Computed values

formula, symmetry, case, method, remark, result
monoclinic Ca₂O₂Cl₃, C2/m, "uniaxial strain ∥ [100]: -3%, transverse dimensions constant", DFT-PBEsol, without LO-TO splitting, highest zone-center phonon frequency 1142 cm⁻¹
rhombohedral Mg₃ScGaO₆ (magnesium scandium gallium oxide), R3m, -, hybrid DFT (HSE06), -, calculated smallest direct gap 4.396 eV; hole mass (harmonic mean over directions) 1.264 m_e